First-principles data

According to r2SCAN, harmonic, GaSnO4B in No. 62 has a lowest optical phonon at Γ (negative if imaginary) by r2SCAN of 84 cm⁻¹, a highest phonon at Γ without the LO shift by r2SCAN of 1347 cm⁻¹, a lowest phonon among the waves that double the cell (negative if imaginary) by r2SCAN of 49 cm⁻¹, a most imaginary phonon (negative, or 0 if there is none) by r2SCAN of 0 cm⁻¹, a top of the phonon spectrum by r2SCAN of 1347 cm⁻¹ and a mean phonon frequency by r2SCAN of 467 cm⁻¹.
According to QSGW with the vertex, Bi2Ba2O5 in No. 14 has a band gap by QSGW with the vertex of 4.11 eV and a least direct gap by QSGW with the vertex of 4.11 eV.
At the r²SCAN level, Ca3GeN in Pm-3m shows a shear modulus of 43 GPa and a Young's modulus of 103 GPa.
According to r²SCAN, Gd5Li in No. 51 has a shear modulus of 15 GPa and a Young's modulus of 39 GPa.
According to r²SCAN, the (312) surface of Zr2Pt in I4/mcm has a surface energy of 1.87 J/m2.
At the r2SCAN+U level, NbTiYO6 in No. 33 (remark: the crystal is unstable) shows an energy to give off O2 of 7.47 eV per molecule.
At the the study of adsorption in HSE06+D4 (starting from r2SCAN's structures) level, the (010) surface of Cd2ZnO3 in Cmc21 (remark: at this coverage) shows an adsorption energy of H by HSE06+D4 of -0.75 eV.
At the r2SCAN+rVV10 level, Zn3TeSe2 in Imm2 (elements: Se and Zn) (remark: another defect is cheaper) shows an energy of the cheapest swap of Se and Zn of 5.25 eV.